- low-density amorphous InGaZnO4 (5.53 g/cm³), H atom (neighbours Zn at 1.71 Å (which has 4 O), In at 1.89 Å (5 O); nearest O at 2.46 and 2.55 Å) at interstitial H (charge -1; as H on metal; nearest metals Zn at 1.7 Å, In at 1.9 Å, Zn at 2.9 Å, In at 2.9 Å and In at 3.4 Å): HSE06 on r2SCAN geometries (remark: such values missed their lab check, which had only other elements; a learned potential made the glass; usually not the lowest form at this charge) C_Q(²H) 0.045 MHz, electric field gradient asymmetry parameter 0.71
- a-In–Ga–Zn–O with cation ratio In:Ga:Zn = 1:2:1, H atom (neighbours Zn at 1.67 Å (which has 3 O), Ga at 1.86 Å (5 O); nearest O at 2.45 and 2.55 Å) at interstitial H (charge -1; as H on metal; nearest metals Zn at 1.7 Å, Ga at 1.9 Å, Ga at 2.5 Å, Ga at 2.8 Å and Zn at 3.1 Å): HSE06 on r2SCAN geometries (remark: such values missed their lab check, which had only other elements; a learned potential made the glass; usually not the lowest form at this charge; includes a lasting rearrangement of the glass) C_Q(²H) 0.053 MHz, electric field gradient asymmetry parameter 0.33
- a-In–Ga–Zn–O with cation ratio In:Ga:Zn = 1:3:2, H atom (of a hydroxyl; nearest O at 0.974 and 2.28 Å; its O has Zn at 2.13 Å (which has 4 O), In at 2.24 Å (5 O), In at 2.31 Å (5 O)) at interstitial H (charge -1; as a hydroxyl; nearest metals Zn at 2.6 Å, In at 2.6 Å, In at 2.7 Å, Ga at 3.0 Å and Ga at 3.1 Å): LAK on r2SCAN geometries (remark: such values missed their lab check, which had only other elements; a learned potential made the glass; metals trap two of the electrons, and in HSE06 such forms are almost never as stable as charge +1) C_Q(²H) 0.276 MHz, electric field gradient asymmetry parameter 0.01
- a-In–Ga–Zn–O with cation ratio In:Ga:Zn = 2:2:1, H atom (neighbours In at 1.92 Å (which has 6 O), In at 1.98 Å (5 O); nearest O at 2.46 and 2.51 Å) at interstitial H (charge -1; as H on metal; nearest metals In at 1.9 Å, In at 2.0 Å, Ga at 2.8 Å, Ga at 3.0 Å and In at 3.3 Å): HSE06 on r2SCAN geometries (remark: such values missed their lab check, which had only other elements; a learned potential made the glass; usually not the lowest form at this charge) C_Q(²H) -0.033 MHz, electric field gradient asymmetry parameter 0.83